DFT results

We ran r²SCAN+rVV10 on an adsorbed Nb monomer on two Nb monolayers grown pseudomorphically on W(110) (remark: this method missed its lab check on metal adatoms; functionals disagree on its spin; the added element's arrangement is assumed) and found that its adsorption energy relative to the free atom (negative = bound) is -4.875 eV.
We ran GGA-PBEsol on a single Cu adatom on one layer of pseudomorphic Zn on Cu(111) (remark: the same calculation in r2SCAN+rVV10 missed its lab check on metal adatoms; the added element's arrangement is assumed) and found that its adsorption energy relative to the free atom (negative = bound) is -2.698 eV.